hexagonal Sn₃Ni₂IrLa₃ (space group P6̄2m) / DFT (PBEsol) (remark: without LO-TO splitting) / ω_max(Γ) 183 cm-1
monoclinic Zn₄Pd₃Mg₂ (space group C2/m) / PET-OMat-S (machine-learned potential) (remark: without LO-TO splitting) / ω_max(Γ) 274 cm-1
tetragonal GaHfSc₂ (space group P4/mmm) / PET-MAD-S 1.6 (machine-learned potential) (remark: without LO-TO splitting) / ω_max(Γ) 206 cm-1
monoclinic Pb₂SrCs₂Se₄ (space group C2/m) / DFT (PBEsol) (remark: without LO-TO splitting) / ω_max(Γ) 176 cm-1
Au2AgZn (space group R-3m) / DFT (PBEsol) (remark: without LO-TO splitting) / ω_max(Γ) 201 cm-1
rhombohedral PbLu₂Cl₂ (space group R3̄m) / rVV10 (remark: without LO-TO splitting) / ω_max(Γ) 201 cm-1
monoclinic Pb₃MgS₃Se (space group Cm) / MACE-MPA-0 (machine-learned potential) (remark: without LO-TO splitting) / ω_max(Γ) 231 cm-1
tetragonal Al₂Cu₂Ag (space group P4/mbm) / EAM (force field) (remark: without LO-TO splitting) / ω_max(Γ) 319 cm-1
triclinic Fe₅Mn₂ (space group P1̄) / PET-OMat-S (machine-learned potential) (remark: without LO-TO splitting) / ω_max(Γ) 314 cm-1
rhombohedral AuMgBa₂ (space group R3m) / PET-OMat-S (machine-learned potential) (remark: without LO-TO splitting) / ω_max(Γ) 226 cm-1
monoclinic CrNbTe₅ (space group P2₁/m) / r2SCAN meta-GGA (remark: without LO-TO splitting) / ω_max(Γ) 244 cm-1
trigonal CoCuK₂H₆ (space group P3̄m1) / DFT (PBEsol) (remark: without LO-TO splitting) / ω_max(Γ) 1716 cm-1
monoclinic InWO₄ (space group P2₁/c) / PET-OMAD-S (machine-learned potential) (remark: without LO-TO splitting) / ω_max(Γ) 781 cm-1
tetragonal In₂PdZr (space group P4/mmm) / DFT (PBEsol) (remark: without LO-TO splitting) / ω_max(Γ) 182 cm-1
rhombohedral BiInTe₂ (space group R3m) / DFT (PBEsol) (remark: without LO-TO splitting) / ω_max(Γ) 117 cm-1
tetragonal GaIn₂AsSb₂ (space group I4̄m2) / MACE-MPA-0 (machine-learned potential) (remark: without LO-TO splitting) / ω_max(Γ) 200 cm-1
NiCuAl (space group Cmcm) / SevenNet-l3i5 (machine-learned potential) (remark: doubtful: it relaxed to a cell whose proportions differ from the given one's by over 8%; without LO-TO splitting) / ω_max(Γ) 345 cm-1
tetragonal Fe₃Ta₂Zr (space group P4/mmm) / EAM (force field) (remark: without LO-TO splitting) / ω_max(Γ) 248 cm-1
tetragonal Ni₂PtMo (space group I4/mmm) / PET-OMat-S (machine-learned potential) (remark: without LO-TO splitting) / ω_max(Γ) 224 cm-1
orthorhombic Al₅CuPtSr (space group Imm2) / DFT (PBEsol) (remark: without LO-TO splitting) / ω_max(Γ) 424 cm-1
tetragonal AgRuScY (space group P4mm) / DFT (PBEsol) (remark: without LO-TO splitting) / ω_max(Γ) 262 cm-1
tetragonal Ru₄CrTi₃ (space group P4/mmm) / PET-OMat-S (machine-learned potential) (remark: without LO-TO splitting) / ω_max(Γ) 349 cm-1
rhombohedral Te₂As₂Se (space group R3̄m) / PBEsol+D3(BJ) (remark: without LO-TO splitting) / ω_max(Γ) 224 cm-1
tetragonal Zn₂AgHf₂ (space group P4/mbm) / PET-OMat-S (machine-learned potential) (remark: without LO-TO splitting) / ω_max(Γ) 236 cm-1
tetragonal NiRh₄Ir₄ (space group I4/mmm) / PET-OMat-S (machine-learned potential) (remark: without LO-TO splitting) / ω_max(Γ) 220 cm-1
monoclinic Ca₃Sr₂Ba₄ (space group C2/m) / PET-OMat-S (machine-learned potential) (remark: without LO-TO splitting) / ω_max(Γ) 121 cm-1
BaScP (space group P4/nmm) / PET-MAD-S 1.6 (machine-learned potential) (remark: without LO-TO splitting) / ω_max(Γ) 315 cm-1
monoclinic ZnCd₄SeTe₄ (space group Cm) / PET-MAD-S 1.6 (machine-learned potential) (remark: without LO-TO splitting) / ω_max(Γ) 198 cm-1
Y3Ag2Al (space group P-3m1) / DFT (PBEsol) (remark: without LO-TO splitting) / ω_max(Γ) 243 cm-1
orthorhombic Mo₆NbTa₅ (space group Immm) / DFT (PBEsol) (remark: without LO-TO splitting) / ω_max(Γ) 245 cm-1
monoclinic TaHf₅C₆ (space group C2/m) / PET-OMAD-S (machine-learned potential) (remark: without LO-TO splitting) / ω_max(Γ) 689 cm-1
trigonal CoSrAsO₆ (space group P312) / DFT (PBEsol) (remark: without LO-TO splitting) / ω_max(Γ) 696 cm-1